First-principles data

Within r2SCAN, AgAu<sub>4</sub>I<sub>4</sub>Cl (space group I2<sub>1</sub>2<sub>1</sub>2<sub>1</sub>) is found to have an enthalpy of formation of -0.16 eV/atom. ScCuAl<sub>4</sub> (space group P4/mmm) was studied in r2SCAN, where its enthalpy of formation equals -0.39 eV/atom.